Calculated properties

compound, system, theory, remark, result, experiment
CoAl(110) on Al2O3(01−12) (corundum structure), -, r2SCAN+rVV10, this method failed a lab check: a work of adhesion's change between two substrates, work of separation 1.40 J/m²; work of adhesion (at most twice the metal's surface energy) 1.40 J/m²; contact angle 118 degrees, -
TaMoN(001) (P4/nmm) grown on Ba₃In₂O₆(001) (I4/mmm), -, r2SCAN+rVV10, -, shortest distance across 2.06 Å; interface dipole 0.25 eV, -
PbI₂(0001) (P6₃mc) [4H polytype] grown on ScF₃(110) (Pm3̄m), -, r2SCAN+rVV10, -, work of separation 0.11 J/m²; shortest distance across 3.36 Å; interface dipole -0.11 eV, -
Ga₀.₈₇₅In₀.₁₂₅N/Al₀.₈₇₅In₀.₁₂₅N heterostructure on GaN(101̄0), -, HSE06 with spin–orbit coupling, -, electron barrier from the first layer into the second 0.823 eV; theoretical first layer's gap 2.769 eV; theoretical second layer's gap 4.139 eV, -
Sc₂C(0001) (P3̄m1) grown on As₂Se₃(010) (P2₁/c), -, r2SCAN+rVV10, -, shortest distance across 2.59 Å; interface dipole -0.37 eV, -
HoS(100) (Fm3̄m) grown on SrBi₂Ta₂O₉(100) (Cmc2₁), -, r2SCAN+rVV10, -, shortest distance across 2.14 Å; interface dipole -3.73 eV, -
film of TiAl(101) on CoO-ended delafossite-type PtCoO₂(011̄1), -, r2SCAN+rVV10, this method failed its lab check, work of separation 3.64 J/m²; work of adhesion (at most twice the metal's surface energy) 3.64 J/m²; contact angle 39 degrees, -
BiInO3/Ba0.5Sr0.5ZrO3 on BiInO3(001), -, a dielectric-dependent hybrid with spin–orbit coupling, -, hole barrier from the first layer into the second 1.121 eV; theoretical first layer's gap 3.432 eV; theoretical second layer's gap 5.537 eV, -
"largely disordered Al₃Ta on an amorphous HfO₂ substrate, interfacial oxygen 7 nm⁻²", -, r2SCAN, a learned potential made the glass, work function of the parted electrode 4.783 eV, -
As in place of Ge at the interface of GeO2 on Ge(001), 1.55×10¹⁴ per cm², HSE06, a nearly equal site gives another shift; includes band bending; an idealized interface; this method failed its lab check, potential step from the dopant (rise of GeO2's bands against Ge's) -0.17 eV, -
GaP(110) (F4̄3m)/Ge(110) (Fd3̄m) heterostructure, -, r2SCAN+rVV10 with HSE06 band edges, this method missed its lab check, conduction offset (film less substrate) 0.43 eV, "the interface of Ge with GaP: conduction band offset = 0.77 eV (GaP's edge is the higher, (110) face, amorphous Ge on GaP(110), photoemission)"
"In in place of Si at the interface of SiO2 on Si(110), graded model", 1.59×10¹⁴ per cm², r2SCAN, an idealized interface; this method failed its lab check, segregation energy (from the interior of Si) -0.38 eV, -